Computed values

PET-MAD-S 1.6 (machine-learned potential) gives Cs$_{2}$NaBi [P6$_{3}$/mmc] a bulk elastic modulus of 10 GPa. HSE06 hybrid DFT gives Ca$_{2}$HfO$_{4}$ [I4/mmm] (pressure: 15 GPa) a bulk elastic modulus of 204 GPa. PET-OMat-S (machine-learned potential) predicts that GdCoPb$_{5}$ [P4/mmm] has a bulk elastic modulus of 48 GPa. r2SCAN meta-GGA gives SiC [I$\bar{4}$] a bulk elastic modulus of 198 GPa. In experiments on SiC (β (cubic), F-43m), the bulk modulus is 224 GPa. HSE06 hybrid DFT gives CaFeNiSi$_{2}$ [I$\bar{4}$m2] a bulk elastic modulus of 117 GPa. r2SCAN meta-GGA predicts that SrY$_{2}$F$_{8}$ [P4/mmm] has a bulk elastic modulus of 73 GPa. PET-OMat-S (machine-learned potential) gives MnFe$_{7}$ [Im$\bar{3}$m] a bulk elastic modulus of 142 GPa. PET-OMAD-S (machine-learned potential) predicts that KRhSe$_{2}$ [R$\bar{3}$m] has a bulk elastic modulus of 55 GPa. DFT (PBEsol) gives Pt$_{3}$IrGe$_{4}$ [C2/m] a bulk elastic modulus of 174 GPa. r2SCAN meta-GGA predicts that CaCdPH [R$\bar{3}$m] (lattice parameters set to CaZnPH values) has a bulk elastic modulus of 91 GPa. r2SCAN meta-GGA predicts that Ca$_{6}$SnSiNF [F$\bar{4}$3m] has a bulk elastic modulus of 53 GPa. DFT (PBEsol) gives In$_{3}$BAs$_{4}$ [Cm] a bulk elastic modulus of 66 GPa. PET-OMat-S (machine-learned potential) gives Nb$_{11}$Cr [Cmmm] a bulk elastic modulus of 173 GPa. r2SCAN meta-GGA predicts that Sc$_{3}$Ir$_{2}$Ag$_{3}$ [P$\bar{6}$2m] has a bulk elastic modulus of 114 GPa. rev-vdW-DF2 predicts that SbB$_{3}$N$_{4}$ [Cm] has a bulk elastic modulus of 72 GPa. PET-OMat-S (machine-learned potential) gives NiPd$_{5}$In$_{4}$ [C2/m] a bulk elastic modulus of 96 GPa. DFT (PBEsol) gives Hf2MnIr2NiAl2 [P-4m2] (on the lattice of Ti2MnIr2NiAl2) a bulk elastic modulus of 309 GPa. r2SCAN meta-GGA gives Mg2AsBiO6 [R3] (on the lattice of Mg2ScBiO6) a bulk elastic modulus of 137 GPa. PET-MAD-S 1.6 (machine-learned potential) predicts that HgInAsS [R3m] has a bulk elastic modulus of 54 GPa. DFT (PBEsol) gives W$_{2}$RuNi$_{2}$Si$_{4}$ [P3m1] a bulk elastic modulus of 197 GPa. HSE06 hybrid DFT gives MoCr3Al2C2 [P3m1] a bulk elastic modulus of 219 GPa. DFT (PBEsol) gives NaCd$_{2}$InS$_{4}$ [I$\bar{4}$2m] (lattice parameters set to AgCd$_{2}$InS$_{4}$ values) a bulk elastic modulus of 61 GPa. PET-OMat-S (machine-learned potential) gives BeCN$_{2}$ [I$\bar{4}$2d] a bulk elastic modulus of 109 GPa. r2SCAN meta-GGA predicts that CeNF [R$\bar{3}$m] (lattice parameters set to ThNF values) has a bulk elastic modulus of 63 GPa. r2SCAN+rVV10 predicts that B$_{3}$N$_{2}$As [R32] has a bulk elastic modulus of 57 GPa. PET-OMat-S+D3(BJ) (machine-learned potential) predicts that InGa$_{3}$Al$_{3}$Sb$_{7}$ [R3m] has a bulk elastic modulus of 50 GPa. r2SCAN meta-GGA predicts that Ga$_{2}$Sn$_{4}$BiAs [P1] has a bulk elastic modulus of 45 GPa. MACE-MPA-0 (machine-learned potential) gives Cd3Y4Fe2 [P2/m] (on the lattice of Mg3Y4Fe2) a bulk elastic modulus of 42 GPa. PET-OMat-S (machine-learned potential) predicts that Ni$_{6}$Cu$_{5}$Al [Immm] has a bulk elastic modulus of 174 GPa. DFT (PBEsol) gives CaZnBiSb [I4/mmm] (lattice parameters set to SrZnBiSb values) a bulk elastic modulus of 30 GPa. MACE-MPA-0+D3(BJ) (machine-learned potential) gives LaAuO$_{2}$ [P2/c] a bulk elastic modulus of 99 GPa. PET-OMat-S (machine-learned potential) predicts that SnAg3Au3In5 [P3m1] has a bulk elastic modulus of 57 GPa.